Task: estimate the HSE result for zirconium replacing molybdenum (ZrMo) in 2H-molybdenum ditelluride (remark: less sure for a partly filled d or f shell).
Answer: E(0/-1) - E_VBM 0.30 eV, E_CBM - E(0/-1) 0.91 eV, E(-1/-2) - E_VBM 0.65 eV and E_CBM - E(-1/-2) 0.55 eV